Computed values

According to r2SCAN+rVV10, antipolar orthorhombic Hf0.5Zr0.5O2 (space group Pbca) in which aluminum and gallium substitute for 6.25% and 6.25% of the cations, respectively, and 3.12% of the oxygen sites are left empty to compensate (fully relaxed, single Hf14Zr14Al2Ga2O62 SQS) has a Ga effective coordination number of 4.8, a mean Ga bond length of 1.952 Å, an O effective coordination number of 3.3 and a mean O bond length of 2.104 Å. At the r2SCAN+rVV10 level, wurtzite GaN with B on 8.33% of the cation sites ((0001) film at +1% biaxial strain, one quasi-random Ga44B4N48 cell) shows a Ga effective coordination number of 4.0, a mean Ga bond length of 1.948 Å, a B effective coordination number of 4.0, a mean B bond length of 1.659 Å, a N effective coordination number of 3.7 and a mean N bond length of 1.899 Å. At the r2SCAN+rVV10 level, rock salt GaN with Mg on 4.17% of the cation sites and Zr on 4.17% of the cation sites (stress-free, one quasi-random Ga44Mg2Zr2N48 cell) shows a Ga effective coordination number of 5.9, a mean Ga bond length of 2.109 Å, a Zr effective coordination number of 6.0, a mean Zr bond length of 2.183 Å, a Mg effective coordination number of 6.0 and a mean Mg bond length of 2.190 Å. At the r2SCAN+rVV10 level, wurtzite GaN containing 33.3 at.% yttrium relative to total cations ((0001) film, εxx = εyy = 0%, single SQS cell (Ga32Y16N48)) shows a Ga effective coordination number of 3.9, a mean Ga bond length of 1.973 Å, an Y effective coordination number of 4.0, a mean Y bond length of 2.232 Å, a N effective coordination number of 3.6 and a mean N bond length of 2.021 Å. At the r2SCAN+rVV10 level, wurtzite GaN with 12.5% Be and 12.5% Si on the cation sublattice (fully relaxed, single Ga36Be6Si6N48 SQS) shows a Ga effective coordination number of 3.9, a mean Ga bond length of 1.933 Å, a Si effective coordination number of 3.9, a mean Si bond length of 1.771 Å, a Be effective coordination number of 3.8 and a mean Be bond length of 1.793 Å. According to r2SCAN+rVV10, wurtzite GaN with La on 33.3% of the cation sites ((0001) film at +3% biaxial strain, one quasi-random Ga32La16N48 cell) has a Ga effective coordination number of 3.9, a mean Ga bond length of 1.997 Å, a La effective coordination number of 4.1, a mean La bond length of 2.402 Å, a N effective coordination number of 3.2 and a mean N bond length of 2.038 Å. At the r2SCAN+rVV10 level, layered hexagonal (held flat) GaN with Ge on 12.5% of the cation sites and compensating vacancies on 4.17% of the cation sites (stress-free, one quasi-random Ga40Ge6N48 cell) shows a Ga effective coordination number of 3.6, a mean Ga bond length of 1.934 Å, a Ge effective coordination number of 3.9, a mean Ge bond length of 1.886 Å, a N effective coordination number of 3.5 and a mean N bond length of 1.928 Å. According to r2SCAN+rVV10, Ca-Hf codoped zincblende GaN with 4.17% and 4.17% of the cations replaced, respectively (fully relaxed, single Ga44Ca2Hf2N48 SQS) has a Ga effective coordination number of 4.0, a mean Ga bond length of 1.950 Å, a Hf effective coordination number of 4.0, a mean Hf bond length of 2.037 Å, a Ca effective coordination number of 4.0 and a mean Ca bond length of 2.226 Å.